Simulation summary

| Crystal | Symmetry | Theory | Net magnetic moment [μB per atom] |
|---|---|---|---|
| V₈Mn₂O₁₅F₅ | Amm2 | r2SCAN | 0.6 |
| Zr₂NiSiP | C2/m | PBE | 0.0 |